Calculated properties

Sr2SO (Pmma) was studied in DFT-r2SCAN, where its mass per unit volume equals 4.199 g/cm^3, its average nearest-neighbor distance equals 2.724 Å, its length of lattice vector a equals 6.782 Å, its cell length b equals 3.872 Å, its lattice parameter c equals 6.726 Å and its Sr-site bond length averaged over the 6 nearest neighbours equals 2.813 Å.
Within DFT-r2SCAN, PbCo2La2 (R-3m) is found to have a mass per unit volume of 6.678 g/cm^3, an average nearest-neighbor distance of 2.673 Å, a length of lattice vector a of 4.449 Å, a lattice parameter c of 26.23 Å and a Pb-site bond length averaged over the 6 nearest neighbours of 2.641 Å.
PbTiBa2O6 (P4/mmm) was studied in DFT-r2SCAN, where its mass per unit volume equals 7.291 g/cm^3, its average nearest-neighbor distance equals 2.184 Å, its length of lattice vector a equals 4.153 Å, its lattice parameter c equals 8.260 Å and its Pb-site bond length averaged over the 6 nearest neighbours equals 2.122 Å.
ZnCu2SiSSe3 (Cm) (Cm atomic arrangement with 50% mixed pairs) was studied in DFT-HSE06, where its mass per unit volume equals 4.910 g/cm^3, its average nearest-neighbor distance equals 2.275 Å, its length of lattice vector a equals 10.81 Å, its cell length b equals 7.848 Å, its lattice parameter c equals 7.806 Å and its conventional unit cell angle β equals 90.51 degrees.
Within DFT-r2SCAN, Sc2Pd6B (Fm-3m) is found to have a mass per unit volume of 9.109 g/cm^3, an average nearest-neighbor distance of 2.264 Å, a length of lattice vector a of 8.138 Å and a mean first-shell distance at the Pd site of 2.089 Å.
Pt7Fe2 (P-62m) was studied in DFT-r2SCAN, where its mass per unit volume equals 18.32 g/cm^3, its average nearest-neighbor distance equals 2.648 Å, its length of lattice vector a equals 7.523 Å, its lattice parameter c equals 2.731 Å and its mean first-shell distance at the Pt site equals 2.784 Å.
Within DFT-HSE06, BiAuTe (C2/c) is found to have a mass per unit volume of 10.01 g/cm^3, an average nearest-neighbor distance of 2.760 Å, a length of lattice vector a of 12.16 Å, a cell length b of 4.740 Å, a lattice parameter c of 12.76 Å and a conventional unit cell angle β of 105.7 degrees.
Within DFT-PBEsol, In2Zn2N2SO (Pm) is found to have a mass per unit volume of 5.819 g/cm^3, an average nearest-neighbor distance of 2.071 Å, a length of lattice vector a of 5.706 Å, a cell length b of 3.558 Å, a lattice parameter c of 6.135 Å and a conventional unit cell angle β of 90.50 degrees.
Within DFT-r2SCAN, Ir2Ti (Pnma) is found to have a mass per unit volume of 16.46 g/cm^3, an average nearest-neighbor distance of 2.673 Å, a length of lattice vector a of 5.421 Å, a cell length b of 3.886 Å, a lattice parameter c of 8.279 Å and a shortest interatomic distance involving Ir of 2.672 Å.
CuSrTeO6 (P-31m) was studied in DFT-r2SCAN, where its mass per unit volume equals 4.909 g/cm^3, its average nearest-neighbor distance equals 1.993 Å, its length of lattice vector a equals 5.252 Å and its lattice parameter c equals 10.62 Å.
Cr2WTaC4 (C2/m) was studied in DFT-PBEsol, where its mass per unit volume equals 11.22 g/cm^3, its average nearest-neighbor distance equals 2.048 Å, its length of lattice vector a equals 9.670 Å, its cell length b equals 3.039 Å, its lattice parameter c equals 5.290 Å and its conventional unit cell angle β equals 100.3 degrees.
Within DFT-r2SCAN, Mn4WHf (P-3m1) is found to have a mass per unit volume of 12.50 g/cm^3, an average nearest-neighbor distance of 2.476 Å, a length of lattice vector a of 4.757 Å, a lattice parameter c of 7.893 Å and a Hf-site bond length averaged over the 16 nearest neighbours of 2.860 Å.
Within DFT-PBEsol, La4AgAuSn4 (Cm) is found to have a mass per unit volume of 8.127 g/cm^3, an average nearest-neighbor distance of 2.976 Å, a length of lattice vector a of 11.50 Å, a cell length b of 4.718 Å, a lattice parameter c of 11.32 Å and a conventional unit cell angle β of 117.3 degrees.
Within DFT-r2SCAN, ZnSiO3 (Pnma) is found to have a mass per unit volume of 5.673 g/cm^3, an average nearest-neighbor distance of 1.832 Å, a length of lattice vector a of 4.915 Å, a cell length b of 6.993 Å, a lattice parameter c of 4.819 Å and a Si-site bond length averaged over the 6 nearest neighbours of 1.802 Å. In the lab, ZnSiO3 (ilmenite, R-3) shows a density of 5.253 g/cm³ (X-ray density, powder X-ray diffraction).
Within HSE06+D3, C16H22Br6F2N2Si (P-1) is found to have a mass per unit volume of 2.200 g/cm^3, an average nearest-neighbor distance of 1.300 Å, a length of lattice vector a of 7.230 Å, a cell length b of 8.112 Å, a lattice parameter c of 10.91 Å and a Si-site bond length averaged over the 6 nearest neighbours of 2.404 Å.
Hg2Pb2STe3 (C2/m) was studied in DFT-r2SCAN, where its mass per unit volume equals 8.349 g/cm^3, its average nearest-neighbor distance equals 2.829 Å, its length of lattice vector a equals 15.19 Å, its cell length b equals 4.513 Å, its lattice parameter c equals 7.408 Å and its conventional unit cell angle β equals 105.4 degrees.
Within DFT-HSE06, Cd5HgSe3Te3 (Pm) is found to have a mass per unit volume of 5.950 g/cm^3, an average nearest-neighbor distance of 2.718 Å, a length of lattice vector a of 7.785 Å, a cell length b of 4.500 Å, a lattice parameter c of 11.01 Å and a conventional unit cell angle β of 90.06 degrees.
Hf2MnSe4 (C2/m) was studied in DFT-r2SCAN, where its mass per unit volume equals 7.928 g/cm^3, its average nearest-neighbor distance equals 2.662 Å, its length of lattice vector a equals 14.17 Å, its cell length b equals 3.731 Å, its lattice parameter c equals 6.471 Å and its conventional unit cell angle β equals 117.0 degrees.
Within DFT-r2SCAN, Pb2HgCa4 (R-3m) is found to have a mass per unit volume of 5.736 g/cm^3, an average nearest-neighbor distance of 3.286 Å, a length of lattice vector a of 5.415 Å, a lattice parameter c of 26.52 Å and a mean first-shell distance at the Ca site of 3.312 Å.
Within DFT-r2SCAN, Ga2Sc2Y3N7 (I4/mmm) is found to have a mass per unit volume of 5.606 g/cm^3, an average nearest-neighbor distance of 2.174 Å, a length of lattice vector a of 3.322 Å, a lattice parameter c of 31.89 Å and a Ga-site bond length averaged over the 6 nearest neighbours of 2.288 Å.
Pd8PtBa3 (R-3m) was studied in DFT-r2SCAN, where its mass per unit volume equals 9.914 g/cm^3, its average nearest-neighbor distance equals 2.846 Å, its length of lattice vector a equals 5.598 Å, its lattice parameter c equals 27.01 Å and its mean first-shell distance at the Ba site equals 3.411 Å.
Within DFT-PBEsol, Pb2Fe5Ge (I4/mmm) is found to have a mass per unit volume of 11.12 g/cm^3, an average nearest-neighbor distance of 2.653 Å, a length of lattice vector a of 5.956 Å, a lattice parameter c of 6.454 Å and a Pb-site bond length averaged over the 8 nearest neighbours of 2.653 Å.
Sr2Ba2SiGeS8 (Pm) was studied in DFT-HSE06, where its mass per unit volume equals 3.617 g/cm^3, its average nearest-neighbor distance equals 2.423 Å, its length of lattice vector a equals 6.739 Å, its cell length b equals 6.760 Å, its lattice parameter c equals 8.564 Å and its conventional unit cell angle β equals 108.3 degrees.
Within DFT-PBEsol, GaMnInCl6 (P312) ((0001)-layered antiferromagnetic order) is found to have a mass per unit volume of 3.153 g/cm^3 and an average nearest-neighbor distance of 2.476 Å.
RuMo2 (P-3m1) was studied in DFT-r2SCAN, where its mass per unit volume equals 10.78 g/cm^3, its average nearest-neighbor distance equals 2.647 Å, its length of lattice vector a equals 4.379 Å, its lattice parameter c equals 5.434 Å and its mean first-shell distance at the Mo site equals 2.798 Å.
InN (P6_3/mmc) was studied in DFT-r2SCAN, where its mass per unit volume equals 8.211 g/cm^3, its average nearest-neighbor distance equals 2.355 Å, its length of lattice vector a equals 3.263 Å, its lattice parameter c equals 5.652 Å and its shortest interatomic distance involving In equals 2.355 Å. In experiments on InN (wurtzite, P63mc), the density is 6810 kg/m³ (300 K).
Within DFT-r2SCAN, ZnW2C (R-3m) is found to have a mass per unit volume of 14.22 g/cm^3, an average nearest-neighbor distance of 2.299 Å, a length of lattice vector a of 2.901 Å, a lattice parameter c of 21.40 Å and a W-site bond length averaged over the 3 nearest neighbours of 2.130 Å.
Al2GaCo3 (I4/mmm) (I4/mmm atomic arrangement with 56% mixed pairs) was studied in DFT-r2SCAN, where its mass per unit volume equals 7.353 g/cm^3, its average nearest-neighbor distance equals 2.445 Å, its length of lattice vector a equals 3.997 Å and its lattice parameter c equals 16.99 Å.
Within DFT-r2SCAN, AgZrF6 (Fm-3m) is found to have a mass per unit volume of 3.488 g/cm^3.
Within DFT-r2SCAN, Mo2RuSi2 (C2/m) is found to have a mass per unit volume of 8.176 g/cm^3, an average nearest-neighbor distance of 2.418 Å, a length of lattice vector a of 9.422 Å, a cell length b of 3.943 Å, a lattice parameter c of 8.628 Å and a conventional unit cell angle β of 117.8 degrees.
NiO2 (Fm-3m) was studied in r2SCAN+rVV10, where its mass per unit volume equals 6.006 g/cm^3, its average nearest-neighbor distance equals 2.012 Å, its length of lattice vector a equals 4.646 Å and its shortest interatomic distance involving Ni equals 2.012 Å.
Within DFT-PBEsol, Ni3Au4 (Cm) is found to have a mass per unit volume of 16.03 g/cm^3, an average nearest-neighbor distance of 2.611 Å, a length of lattice vector a of 8.690 Å, a cell length b of 3.743 Å, a lattice parameter c of 6.197 Å and a conventional unit cell angle β of 97.80 degrees.